With harmonic transition-state theory on RPBE//rev-vdW-DF2, we obtain for the reaction CH3OH* → CH3* + OH* on Mo(110) precovered with 10.7 O per nm² (1.12 nm² cell) (remark: the layer has a lower arrangement that the search missed) a 200 °C forward rate constant, log10(k/s⁻¹) of 0.1, a 300 °C forward rate constant, log10(k/s⁻¹) of 2.5, a 400 °C forward rate constant, log10(k/s⁻¹) of 4.2, a log10 k_b (s⁻¹ per site, unit coverages) at 300 °C of -6.2 and a log10 of the probability of reaction per impinging gas molecule at 300 °C, provided the layer does not block it of -12.4.
Calculations on the elementary step cyclo[CH2CH2CH2CH2CHCH]* → cyclo[CH2CH2CH2CHCHCH]* + H* on the Ir(100) surface with harmonic transition-state theory on r2SCAN+rVV10//rev-vdW-DF2 (remark: the same calculation in rev-vdW-DF2 missed its lab check on barriers) yield a 200 °C forward rate constant, log10(k/s⁻¹) of 11.4, a 300 °C forward rate constant, log10(k/s⁻¹) of 11.6, a 400 °C forward rate constant, log10(k/s⁻¹) of 11.8, a log10 k_b (s⁻¹ per site, unit coverages) at 300 °C of 4.9 and a log10 of the reactive sticking coefficient at 300 °C of 0.0.
Calculations on the reaction between adsorbed cyclopentadienyl and an adsorbed oxygen atom on rhodium (100) giving cyclo[CCHCHCHCH] and OH (both adsorbed) with harmonic transition-state theory on rev-vdW-DF2 (remark: this method missed its lab check on barriers) yield a log10 of the site-normalized forward rate constant in s⁻¹ at unit coverages, 200 °C of -0.3, a log10 of the site-normalized forward rate constant in s⁻¹ at unit coverages, 300 °C of 1.9, a log10 of the site-normalized forward rate constant in s⁻¹ at unit coverages, 400 °C of 3.4 and a log10 k_b (s⁻¹ per site, unit coverages) at 300 °C of 9.1.